First-principles data

Formula & Symmetry & System & Functional & Remark & Result \\
\hline
tetragonal Ti2Pt2NiCuZn2 & P-4m2 & neutral vacant Zn site (VZn), supercell size: 32 atoms, reference: pure elements & r2SCAN & doubtful & formation energy E_f 1.96 eV \\
In2GaP2As & Cm & neutral In vacancy (site 1 of 4), 36-atom cell, from the pure elements & MACE-MPA-0 (machine-learned potential) & - & formation energy E_f 2.57 eV \\
HfZr3Ti4Ge4 & Amm2 & - & r2SCAN & - & cell volume per atom 18.0 A^3/atom \\
monoclinic BiSb3S2Se4 & Pm & - & r2SCAN+D3(BJ) & - & calculated band gap 0.39 eV \\
tetragonal MgLa2Sn9 & P4/mmm & neutral vacant Sn site (VSn) (site 3 of 4), supercell size: 24 atoms, reference: pure elements & HSE06 & doubtful: it includes the strain energy of another functional's geometry & formation energy E_f 1.06 eV \\
cubic PtAg3 & Pm-3m & Pd on the Pt site (PdPt), 1 of 8 replaced & PBEsol & - & mean density of states in a window of roughly ±0.4 eV centred on EF 0.352 states/eV per atom \\
ilmenite-type ZnSiO3 & R-3 & Cr on the Si site (CrSi), 1 of 8 replaced & optPBE-vdW & - & substitution energy E_sub 2.53 eV \\
tetragonal Mg2SnSiAs4 & I-4 & (100) slab, 6.0 Å thick film & LDA & - & conduction band minimum below the vacuum level 4.08 eV \\
trigonal Pt2PdF9 & P321 & - & PBEsol & - & cell parameter a 5.321 Å; c-axis lattice parameter 7.285 Å \\
trigonal MgCd2STe2 & P3m1 & (11-20) slab, 6.6 Å thick film & HSE06 & - & conduction band minimum below the vacuum level 3.49 eV \\
monoclinic CsMoO3 & P21/m & - & BLYP & - & cell volume per atom 26.3 A^3/atom \\
tetragonal Ti4Fe5Ga & P4/mmm & (101) slab, 8.6 Å thick film & PBEsol & - & workfunction 3.79 eV \\